Relaxed structures from a DFT study of interstitial Be at the perfect basal screw dislocation in GaN (P63mc)

They can include metastable forms and reference structures, such as a clean host or a free molecule. Learned potentials proposed many of the starting structures, and made any amorphous part.

The defect in the dipole's cell (BeGa288N288, charge +2), relaxed in r2SCAN:
577
Lattice="16.6421 -15.5336 1.5917 16.5744 15.5336 -1.592 0 0 12.7345" pbc="T T T"
N 23.263 7.463 -0.686
Ga 10.37 8.076 -0.631
N 12.208 7.444 -0.478
Ga 21.426 8.117 -0.524
N 21.439 10.06 -0.495
Ga 12.226 10.653 -0.486
N 21.406 4.917 -0.429
Ga 12.216 5.492 -0.425
N 17.739 7.464 -0.417
Ga 15.898 8.092 -0.405
N 15.91 10.04 -0.4
Ga 17.745 10.688 -0.398
N 15.898 4.862 -0.33
Ga 17.724 5.521 -0.346
N 17.745 12.636 -0.317
Ga 15.91 13.264 -0.289
N 12.2 2.259 -0.199
N 17.709 2.274 -0.18
Ga 15.871 2.916 -0.173
N 15.908 -0.327 0.108
N 21.41 -0.296 0.104
Ga 17.714 0.329 0.057
Ga 12.236 0.314 0.168
N 3.86 2.285 0.22
N 17.766 -2.906 0.301
Ga 15.919 -2.277 0.284
Ga 29.724 2.892 0.264
N 12.245 -2.926 0.387
Ga 21.471 -2.27 0.396
N 10.429 -0.325 0.374
Ga 10.414 -2.267 0.535
Ga 7.606 2.909 0.562
N 7.609 4.861 0.613
N 10.401 -5.506 0.667
Ga 23.32 -4.833 0.67
N 23.33 -2.833 0.668
N 25.878 2.102 0.67
Ga 26.032 5.483 0.694
N 27.021 -5.499 0.935
Ga 6.704 -4.835 0.941
N 9.432 7.446 0.946
Ga 24.198 8.101 0.889
N 6.696 -2.884 0.968
Ga 27.041 -2.306 1.034
N 27.003 -0.364 0.975
Ga 24.149 2.967 1.009
N 24.182 4.884 0.969
Ga 9.44 5.489 0.961
N 20.496 7.49 1.083
Ga 13.14 8.077 1.12
N 13.15 10.027 1.109
Ga 20.507 10.696 1.113
N 28.865 -2.928 1.208
Ga 4.861 -2.259 1.179
N 9.39 2.249 1.234
N 13.145 4.854 1.188
Ga 20.47 5.558 1.163
N 14.98 7.449 1.186
Ga 18.653 8.114 1.169
N 18.668 10.057 1.186
Ga 14.987 10.673 1.192
Ga 6.648 0.36 1.324
N 20.445 2.303 1.32
N 18.649 4.884 1.251
Ga 14.976 5.5 1.251
N 14.985 12.624 1.284
Ga 18.668 13.277 1.283
N 4.843 -0.31 1.4
Ga 28.803 0.307 1.414
Be 25.773 0.573 1.415
N 14.964 2.265 1.437
Ga 13.127 2.907 1.383
Ga 18.603 2.943 1.389
N 32.541 -0.32 1.479
Ga 1.154 0.333 1.496
Ga 20.412 0.373 1.623
N 18.647 -0.32 1.67
Ga 14.988 0.317 1.688
N 14.983 -13.271 1.762
Ga 18.679 -12.605 1.772
N 13.171 -0.329 1.776
N 28.75 2.242 1.845
Ga 4.793 2.935 1.849
N 18.693 -10.654 1.928
N 15.006 -2.918 1.895
Ga 18.683 -2.275 1.882
N 13.157 -10.698 2.04
Ga 15 -10.04 1.951
Ga 20.531 -10.011 2.006
N 14.995 -8.091 2.007
Ga 18.69 -7.437 2.012
N 18.7 -5.482 1.992
Ga 15.001 -4.868 1.994
N 20.537 -2.886 1.983
Ga 13.166 -2.278 1.95
Ga 9.444 0.321 1.956
N 6.589 2.252 2.031
N 20.534 -8.057 2.095
Ga 13.154 -7.464 2.083
N 13.165 -5.515 2.083
Ga 20.537 -4.851 2.06
N 9.465 -2.905 2.168
N 24.576 -0.242 2.23
Ga 26.941 2.883 2.158
Ga 6.66 5.495 2.193
N 9.458 -8.105 2.266
Ga 24.24 -7.441 2.302
N 24.258 -5.471 2.273
Ga 9.472 -4.851 2.269
Ga 24.336 -2.24 2.279
N 26.953 4.823 2.264
N 7.635 -5.485 2.512
Ga 26.108 -4.866 2.524
Ga 7.644 -2.247 2.55
N 23.261 7.471 2.501
N 26.13 -2.901 2.623
N 10.385 4.85 2.591
Ga 23.243 5.536 2.576
Ga 10.374 8.068 2.552
N 23.144 2.378 2.659
N 12.213 7.441 2.704
Ga 21.423 8.12 2.664
N 21.437 10.063 2.689
Ga 12.235 10.65 2.7
N 3.929 -2.89 2.769
Ga 29.795 -2.279 2.829
N 7.691 -0.304 2.761
Ga 10.373 2.905 2.823
N 21.396 4.927 2.754
Ga 12.218 5.491 2.758
Ga 17.728 5.52 2.843
N 17.741 7.464 2.768
Ga 15.899 8.092 2.778
N 15.91 10.041 2.78
Ga 17.745 10.69 2.786
Ga 23.015 0.523 2.891
Ga 21.316 3.012 2.882
N 15.902 4.861 2.854
N 17.745 12.638 2.865
Ga 15.91 13.267 2.892
N 29.755 -0.325 2.993
Ga 3.906 0.349 3.039
N 12.201 2.258 2.985
N 17.72 2.275 3.01
Ga 15.879 2.914 3.014
N 2.083 -0.308 3.059
Ga 31.6 0.318 3.075
N 21.408 -0.309 3.248
N 17.75 -13.254 3.34
N 15.924 -0.324 3.296
Ga 17.739 0.33 3.257
Ga 15.919 -12.62 3.363
Ga 12.236 0.314 3.353
N 3.857 2.284 3.401
Ga 29.729 2.908 3.434
N 15.926 -10.672 3.527
Ga 17.765 -10.024 3.525
N 17.77 -2.902 3.485
Ga 15.923 -2.275 3.469
N 21.459 -10.646 3.598
N 17.765 -8.072 3.597
Ga 15.922 -7.448 3.595
N 15.931 -5.497 3.587
Ga 17.767 -4.857 3.574
N 12.245 -2.926 3.57
Ga 21.485 -2.279 3.568
N 10.429 -0.325 3.558
Ga 12.227 -10.049 3.653
N 12.222 -8.102 3.685
Ga 21.468 -7.432 3.699
N 21.484 -5.467 3.668
Ga 12.24 -4.871 3.68
Ga 10.414 -2.267 3.718
Ga 7.605 2.906 3.744
Ga 10.39 -7.449 3.841
N 10.399 -5.503 3.849
Ga 23.324 -4.834 3.842
N 23.337 -2.844 3.828
Ga 25.614 0.346 3.822
N 25.913 2.277 3.786
N 7.608 4.858 3.794
N 23.303 -8.079 3.868
Ga 26.025 5.503 3.881
N 27.034 -5.512 4.12
Ga 6.702 -4.833 4.125
Ga 9.44 5.483 4.143
N 9.432 7.439 4.129
Ga 24.195 8.107 4.077
N 6.695 -2.883 4.151
Ga 24.13 2.966 4.231
N 24.174 4.889 4.16
Ga 27.086 -2.291 4.28
N 20.499 7.484 4.273
Ga 13.144 8.071 4.303
N 13.158 10.018 4.293
Ga 20.508 10.697 4.298
N 28.898 -2.935 4.402
Ga 4.86 -2.258 4.362
N 9.389 2.248 4.417
N 13.147 4.851 4.371
N 18.658 4.877 4.438
Ga 14.978 5.497 4.435
Ga 20.48 5.549 4.363
N 14.983 7.446 4.369
Ga 18.657 8.111 4.355
N 18.67 10.055 4.368
Ga 14.993 10.669 4.377
Ga 6.646 0.359 4.507
N 20.469 2.291 4.515
N 15.003 12.618 4.472
Ga 18.67 13.277 4.465
N 27.148 -0.367 4.62
N 4.841 -0.309 4.58
N 32.538 -0.316 4.647
Ga 28.904 0.331 4.647
N 14.966 2.264 4.62
Ga 13.129 2.905 4.566
Ga 18.627 2.931 4.583
Ga 1.153 0.334 4.672
Ga 20.509 0.358 4.846
N 14.981 -13.268 4.939
N 18.702 -0.312 4.861
Ga 14.992 0.316 4.871
Ga 18.677 -12.606 4.952
N 13.174 -0.329 4.959
N 28.792 2.271 5.029
Ga 4.791 2.933 5.032
N 18.691 -10.655 5.11
Ga 15.003 -10.034 5.131
N 15.007 -2.916 5.077
Ga 13.167 -2.278 5.133
Ga 18.695 -2.268 5.063
Ga 9.443 0.32 5.139
N 13.161 -10.682 5.215
Ga 20.529 -10.015 5.187
N 14.998 -8.086 5.189
Ga 18.69 -7.438 5.194
N 18.701 -5.483 5.173
Ga 15.003 -4.866 5.177
Ga 20.539 -4.853 5.241
N 20.544 -2.888 5.157
N 6.588 2.252 5.214
N 20.532 -8.062 5.274
Ga 13.158 -7.455 5.265
N 13.166 -5.508 5.266
N 24.559 -0.342 5.341
Ga 26.975 2.923 5.304
N 24.254 -5.491 5.448
N 9.465 -2.904 5.352
N 26.97 4.857 5.438
Ga 6.658 5.488 5.376
N 9.453 -8.089 5.451
Ga 24.238 -7.455 5.481
Ga 9.472 -4.85 5.453
Ga 24.323 -2.29 5.453
N 7.632 -5.48 5.697
Ga 26.106 -4.899 5.704
Ga 7.643 -2.246 5.733
N 23.263 7.467 5.691
Ga 10.376 8.055 5.736
N 26.122 -2.957 5.809
N 10.385 4.847 5.775
Ga 23.253 5.529 5.772
N 7.689 -0.304 5.944
N 23.198 2.268 5.886
N 21.419 4.891 5.943
Ga 12.219 5.485 5.941
N 12.216 7.434 5.887
Ga 21.427 8.118 5.851
N 21.438 10.062 5.874
Ga 12.238 10.634 5.882
N 3.93 -2.889 5.953
Ga 29.817 -2.281 6.022
Ga 10.372 2.903 6.007
N 15.903 4.858 6.038
Ga 17.731 5.514 6.026
N 17.743 7.459 5.952
Ga 15.902 8.087 5.962
N 15.915 10.035 5.964
Ga 17.75 10.686 5.971
Ga 21.385 2.952 6.078
N 17.756 12.633 6.051
Ga 15.924 13.263 6.079
N 2.084 -0.307 6.237
N 29.832 -0.329 6.212
Ga 3.907 0.349 6.22
N 12.2 2.257 6.167
N 17.721 2.271 6.192
Ga 15.882 2.911 6.196
Ga 26.179 0.276 6.317
Ga 31.647 0.321 6.274
Ga 17.75 0.325 6.429
N 17.751 -13.254 6.521
Ga 15.921 -12.618 6.542
N 15.931 -0.324 6.476
N 21.481 -0.313 6.473
Ga 12.236 0.313 6.535
Ga 23.262 0.384 6.468
N 3.857 2.284 6.585
Ga 29.75 2.91 6.623
N 15.926 -10.67 6.708
Ga 17.766 -10.024 6.707
N 17.773 -2.904 6.663
Ga 15.927 -2.275 6.65
Ga 21.479 -2.278 6.749
N 10.428 -0.325 6.741
N 21.456 -10.649 6.781
Ga 12.241 -10.037 6.834
N 17.766 -8.073 6.78
Ga 15.924 -7.446 6.779
N 15.932 -5.496 6.77
Ga 17.768 -4.858 6.755
N 12.245 -2.924 6.753
N 12.229 -8.091 6.868
Ga 21.462 -7.443 6.881
N 21.472 -5.483 6.85
Ga 12.241 -4.869 6.864
Ga 10.413 -2.267 6.902
N 26.017 2.215 6.893
Ga 7.604 2.906 6.929
N 23.299 -8.089 7.049
Ga 10.393 -7.446 7.026
N 10.401 -5.5 7.034
Ga 23.313 -4.864 7.016
N 23.312 -2.897 6.99
N 7.607 4.858 6.98
Ga 26.043 5.503 7.062
N 27.036 -5.529 7.306
Ga 6.702 -4.831 7.311
N 6.695 -2.881 7.336
N 24.206 4.858 7.342
Ga 9.44 5.48 7.329
N 9.431 7.435 7.314
Ga 24.2 8.108 7.26
Ga 27.077 -2.343 7.441
Ga 24.216 2.92 7.376
Ga 4.86 -2.258 7.547
Ga 20.487 5.533 7.536
N 20.501 7.472 7.453
Ga 13.145 8.063 7.486
Ga 18.66 8.105 7.537
N 13.162 10.009 7.477
Ga 20.509 10.695 7.483
N 28.901 -2.952 7.584
N 9.389 2.249 7.601
N 13.145 4.851 7.557
N 18.659 4.873 7.621
Ga 14.978 5.495 7.617
N 14.985 7.442 7.553
N 18.672 10.05 7.554
Ga 14.998 10.661 7.559
N 27.168 -0.41 7.725
Ga 6.645 0.359 7.691
N 20.465 2.278 7.696
Ga 13.128 2.905 7.749
N 15.012 12.609 7.654
Ga 18.672 13.276 7.653
N 4.84 -0.308 7.765
N 32.569 -0.321 7.844
Ga 28.942 0.298 7.842
N 14.964 2.262 7.801
Ga 18.63 2.927 7.761
Ga 1.173 0.335 7.862
N 18.689 -0.319 8.044
Ga 14.991 0.315 8.049
Ga 20.495 0.343 8.01
N 15.003 -13.265 8.127
Ga 18.676 -12.606 8.135
N 13.173 -0.33 8.141
Ga 18.69 -2.274 8.246
N 28.82 2.242 8.216
Ga 4.792 2.934 8.217
N 18.689 -10.656 8.294
Ga 15.009 -10.034 8.316
N 15.009 -2.917 8.259
N 20.536 -2.896 8.341
Ga 13.168 -2.278 8.317
N 24.366 -0.337 8.316
Ga 9.443 0.32 8.323
N 13.167 -10.681 8.402
Ga 20.528 -10.018 8.372
N 15.001 -8.085 8.373
Ga 18.689 -7.44 8.378
N 18.697 -5.486 8.357
Ga 15.005 -4.866 8.36
Ga 20.535 -4.859 8.422
N 6.588 2.252 8.399
N 20.53 -8.066 8.46
Ga 13.162 -7.454 8.451
N 13.168 -5.507 8.452
N 9.465 -2.904 8.536
Ga 27.006 2.897 8.454
N 9.459 -8.089 8.637
N 24.241 -5.511 8.629
Ga 9.473 -4.85 8.638
Ga 24.271 -2.287 8.588
N 26.979 4.832 8.619
Ga 6.659 5.491 8.564
Ga 24.234 -7.468 8.663
N 7.634 -5.48 8.881
Ga 26.085 -4.915 8.873
Ga 7.644 -2.247 8.918
Ga 23.261 5.517 8.938
N 23.267 7.458 8.868
Ga 10.371 8.062 8.92
N 26.075 -2.969 8.955
N 23.193 2.272 9.048
N 10.384 4.849 8.961
Ga 21.43 8.113 9.029
N 3.932 -2.891 9.139
N 7.689 -0.304 9.129
N 21.421 4.891 9.124
Ga 12.217 5.489 9.125
N 12.212 7.439 9.072
N 17.742 7.459 9.134
Ga 15.901 8.086 9.146
N 21.44 10.058 9.057
Ga 12.24 10.623 9.063
Ga 29.828 -2.3 9.201
Ga 26.076 0.28 9.175
Ga 10.372 2.904 9.191
Ga 21.378 2.956 9.246
N 15.901 4.859 9.222
Ga 17.729 5.514 9.205
N 15.913 10.034 9.152
Ga 17.749 10.685 9.154
N 17.752 12.633 9.236
Ga 15.919 13.261 9.266
N 29.865 -0.352 9.395
N 2.089 -0.309 9.431
Ga 3.911 0.349 9.409
N 12.2 2.257 9.351
N 17.715 2.27 9.371
Ga 15.876 2.912 9.377
Ga 31.666 0.318 9.46
Ga 17.732 0.325 9.603
Ga 23.2 0.385 9.561
N 17.758 -13.253 9.71
Ga 15.928 -12.617 9.733
N 15.919 -0.326 9.658
N 21.436 -0.315 9.67
Ga 12.235 0.313 9.717
N 17.771 -2.906 9.849
Ga 15.924 -2.277 9.835
N 3.86 2.285 9.772
Ga 29.747 2.897 9.814
N 15.928 -10.669 9.897
Ga 17.768 -10.024 9.894
Ga 17.767 -4.86 9.94
N 12.245 -2.926 9.937
Ga 21.46 -2.283 9.933
N 10.428 -0.325 9.924
N 21.457 -10.647 9.967
Ga 12.246 -10.044 10.02
N 17.766 -8.073 9.966
Ga 15.923 -7.449 9.965
N 15.931 -5.498 9.956
N 21.465 -5.485 10.036
Ga 12.241 -4.872 10.049
N 25.985 2.174 10.046
N 12.231 -8.099 10.053
Ga 21.459 -7.444 10.066
Ga 10.414 -2.267 10.085
Ga 7.606 2.908 10.114
N 23.299 -8.084 10.241
Ga 10.396 -7.452 10.213
N 10.401 -5.504 10.219
Ga 23.305 -4.872 10.193
N 23.294 -2.907 10.16
N 7.608 4.86 10.165
Ga 26.047 5.476 10.247
Ga 24.203 8.098 10.44
N 27.026 -5.515 10.487
Ga 6.704 -4.833 10.495
N 6.696 -2.883 10.521
Ga 27.074 -2.398 10.542
Ga 24.209 2.939 10.517
N 24.202 4.866 10.518
Ga 9.439 5.488 10.513
N 9.429 7.446 10.499
N 27.159 -0.454 10.593
N 20.499 7.479 10.633
Ga 4.862 -2.258 10.732
N 13.143 4.854 10.74
Ga 20.48 5.543 10.709
N 14.981 7.446 10.737
Ga 13.141 8.07 10.674
Ga 18.657 8.108 10.719
N 13.153 10.017 10.668
N 18.671 10.053 10.738
Ga 14.99 10.665 10.744
Ga 20.509 10.695 10.664
N 28.899 -2.966 10.756
N 9.39 2.249 10.786
N 18.654 4.879 10.803
Ga 14.976 5.498 10.801
N 14.992 12.615 10.837
Ga 18.67 13.276 10.837
Ga 6.648 0.36 10.875
N 20.45 2.289 10.874
Ga 13.125 2.907 10.933
Ga 18.612 2.936 10.938
N 4.843 -0.309 10.952
N 32.561 -0.323 11.041
Ga 28.92 0.279 10.975
N 14.961 2.264 10.984
Ga 1.167 0.333 11.053
N 18.654 -0.322 11.227
Ga 14.984 0.316 11.232
Ga 20.431 0.358 11.171
N 15.004 -13.269 11.317
Ga 18.679 -12.606 11.323
N 13.169 -0.33 11.324
N 15.006 -2.919 11.444
Ga 18.684 -2.277 11.434
N 28.785 2.213 11.4
Ga 4.794 2.936 11.402
N 18.691 -10.654 11.48
Ga 15.005 -10.039 11.505
N 18.699 -5.483 11.544
Ga 15.002 -4.869 11.545
N 20.54 -2.888 11.539
Ga 13.166 -2.278 11.5
N 24.311 -0.373 11.469
Ga 9.445 0.321 11.507
N 13.163 -10.696 11.593
Ga 20.53 -10.015 11.559
N 14.998 -8.091 11.559
N 20.532 -8.061 11.649
Ga 13.157 -7.464 11.639
Ga 18.69 -7.438 11.564
N 13.166 -5.515 11.638
Ga 20.537 -4.854 11.611
N 6.589 2.252 11.583
N 9.466 -2.905 11.72
Ga 26.956 2.807 11.656
Ga 6.661 5.497 11.747
N 9.463 -8.11 11.822
N 24.239 -5.476 11.823
Ga 9.473 -4.851 11.821
Ga 24.235 -2.33 11.764
N 26.95 4.759 11.819
Ga 24.234 -7.447 11.852
Ga 26.107 -0.013 12.025
N 7.636 -5.488 12.063
Ga 26.089 -4.885 12.061
N 26.078 -2.916 12.122
Ga 7.645 -2.247 12.101
N 10.384 4.851 12.143
Ga 23.253 5.525 12.116
N 23.175 2.354 12.196
N 3.931 -2.891 12.322
N 7.691 -0.304 12.313
Ga 29.803 -2.295 12.383
Ga 10.372 2.906 12.375
Ga 21.337 2.998 12.421
Ga 23.06 0.499 12.487
N 2.088 -0.31 12.617
N 29.796 -0.346 12.572
Ga 3.909 0.349 12.593
Ga 31.62 0.314 12.642
N 17.756 -13.254 12.896
Ga 15.925 -12.621 12.922
N 15.928 -10.673 13.083
Ga 17.767 -10.024 13.078
Ga 15.922 -7.45 13.149
N 15.93 -5.5 13.139
Ga 17.765 -4.86 13.125
N 21.46 -10.645 13.151
Ga 12.225 -10.072 13.207
N 12.22 -8.12 13.237
N 17.765 -8.072 13.15
N 21.482 -5.466 13.223
Ga 12.24 -4.871 13.232
Ga 21.467 -7.432 13.252
N 23.303 -8.076 13.425
Ga 10.392 -7.453 13.395
